Simulation summary

r²SCAN run on La2Cu2GeSn (P-6m2, No. 187) finished: resistivity times mean free path, ρλ (along c) = 192.7 10⁻¹⁶ Ω m²
PBEsol on HSE06 bands with spin–orbit coupling run on YSc2InN4 (I-4m2), -1.6% biaxial strain in the (001) plane finished: electron mobility at 300 K (mean over directions) = 291.3 cm²/(V s), electron mobility at 300 K (in the strained plane, on average) = 404.1 cm²/(V s), electron mobility at 300 K (normal to the strained plane) = 65.52 cm²/(V s), hole mobility at 300 K (mean over directions) = 128.8 cm²/(V s), hole mobility at 300 K (in the strained plane, on average) = 192.2 cm²/(V s), hole mobility at 300 K (normal to the strained plane) = 2.070 cm²/(V s)
r2SCAN+D3(BJ)+SOC run on CaRh3GaGe (P-6m2, No. 187) finished: density of states within about 0.4 eV of the Fermi level = 0.439 states/eV per atom
r²SCAN run on Fe2Co3Ge (P-3m1, No. 164), -1% uniaxial strain parallel to [0001] finished: volume = 12 Å³ per atom
GGA-PBEsol run on ScPtCuIn (F-43m, No. 216) finished: density of states within about 0.2 eV of the Fermi level = 0.509 states/eV per atom, mean Fermi velocity = 5.640 10⁵ m/s, shear modulus (Hill average) = 38.87 GPa, Young's modulus (Hill average) = 106.5 GPa, elastic constant C11 = 155.9 GPa, elastic constant C12 = 125.9 GPa
HSE run on In4AlSb3As2 (Imm2, No. 44) finished: electron effective mass = 0.03 electron masses
MACE-MPA-0 (machine-learned potential) run on Cd4Zn2Se2Te3S (P1, No. 1), (100) biaxial strain, ε = +2% finished: lowest optical phonon at the zone centre (negative if imaginary) = 37.78 cm⁻¹
GGA-PBEsol run on NiAs-type AlP (P63/mmc), at 2 GPa (remark: without LO-TO splitting) finished: highest zone-center phonon = 444 cm⁻¹
HSE run on GaS (gallium(II) sulfide) (Pnnm, No. 58), uniaxially strained by +2% along [100], zero transverse strain finished: computed band gap = 2.5 eV; vs measured: unstrained GaS (phase not stated): band gap = 2.5 eV (indirect, bulk)
HSE run on MgHgTe2 (Pmn2_1, No. 31), at a pressure of 4 GPa (remark: doubtful: two programs disagree under PBEsol; without LO-TO splitting) finished: highest zone-center phonon = 294 cm⁻¹
GGA-PBEsol run on InGaBi2 (Pmm2) (remark: without LO-TO splitting) finished: highest zone-center phonon = 126 cm⁻¹
HSE06+D3(BJ) run on ZrSn2S4Se2 (Cm, No. 8) finished: formation energy = -0.9 eV per atom
LDA run on LaLuNiCu (Amm2, No. 38) finished: volume = 20 Å³ per atom
HSE run on AlBN2 (Pmc2_1, No. 26), +1% biaxial (001) strain at constant perpendicular cell length finished: computed band gap = 5.4 eV
MACE-MPA-0 (machine-learned potential) run on CsLiCdO2 (P3m1, No. 156) finished: lowest optical phonon at the zone centre (negative if imaginary) = 55.87 cm⁻¹
TASK run on NaInS2 (P-3m1, No. 164) finished: hole mass (harmonic mean over directions) = 0.761 m_e